Computed values

* m-HfO2, Sn_Hf-W_Hf pair, charge -1, spin 1/2, about C1 symmetry, nucleus: O with 1 W at 2.12 Å, 2 Hf at 2.14 to 2.21 Å and 1 Sn at 2.38 Å, 2.12 Å from the atom with the most spin: hybrid DFT (HSE06) (remark: this charge is never the stable one; may be spin-contaminated) net p spin on the atom (in its PAW sphere) -0.040 electrons